crystal & system & theory & remark & EB(Hf 4f7/2) (adsorbate-free surface E_vac = 0, calibrated to one experimental line) [eV] \\
\hline
clean (-111)-oriented monoclinic HfO2 surface & Hf atom (in C9H17HfN2; bonded to 2 N and 5 C, and to 3 O of the surface) of the adsorbed product of the step HfCp(NMe2)3 → Hf(C5H5)(NMe2)2* + NMe2*, θ = 0.76 nm⁻² & HSE06 ΔSCF on r2SCAN+rVV10 geometries & its lab check passed, but had no case like this; its calibration, in a metal, may not carry over; the product may have lower forms; less sure for a transition metal in a compound & 21.60 \\